First-principles data

GGA-PBEsol gives selenium substituting for gallium in 2H-gallium phosphide (1 out of 24) a net spin moment of the cell of 1 μB and a largest spin moment on one atom of 0.171 μB.